First-principles data

- MgZnSe2 (space group P-4m2), Ti on Mg's site, an ordered alloy: DD-RSH-CAM (remark: less sure for a partly filled d or f shell; this method missed its lab check) transition level above valence band (+2/+1) 0.49 eV, transition level below conduction band (+2/+1) 3.27 eV, transition level above valence band (+1/0) 1.98 eV, transition level below conduction band (+1/0) 1.77 eV
- alpha-quartz SiO2 (space group P3221), Zr on Si's site next to interstitial O, net spin 1 μB at charge +1 and 0 μB at charge 0: HISS (remark: it has rearranged away from the named sites; this method missed its lab check) transition level above valence band (+1/0) 2.30 eV, transition level below conduction band (+1/0) 6.68 eV
- MgO, C substitutional on O, net spin 0 μB at charge +4 and 1 μB at charge +3: r2SCAN (remark: it has rearranged away from the named sites; one charge is never the lowest (negative U); an unsure charge correction; this method missed its lab check) transition level above valence band (+4/+3) 1.20 eV, transition level below conduction band (+4/+3) 4.49 eV
- YAl3N4 (space group Cm, No. 8), Re substitutional on Al, an ordered alloy, on the 2a site with 4 N neighbours at a mean 1.96 Å: DD-RSH-CAM (remark: spin-orbit coupling matters here, and is left out; less sure for a partly filled d or f shell) transition level above valence band (+4/+3) 1.05 eV, transition level below conduction band (+4/+3) 3.21 eV, transition level above valence band (+3/+2) 1.48 eV, transition level below conduction band (+3/+2) 2.78 eV, transition level above valence band (+2/0) 2.78 eV, transition level below conduction band (+2/0) 1.48 eV